Simulation summary

PBE predicts that Co6Pd [#12] (-1% biaxial strain in the (100) plane) has a total magnetic moment per atom of 1.47 μ_B/atom.